{"compound": "N substituting for O near the a-HfO2/a-In2O3 interface", "system": "distance from interface 1 into the amorphous In2O3: 2.3 Å", "method": "HISS", "remark": "one site in one model; the glass itself may hold the carrier; includes a wider rearrangement of the stack; the same calculation in HSE06 missed its lab check", "(+5/+4) charge transition level above the a-In2O3 VBM [eV]": 2.14, "(+4/+2) charge transition level above the a-In2O3 VBM [eV]": 2.33, "(+2/-1) charge transition level above the a-In2O3 VBM [eV]": 2.67}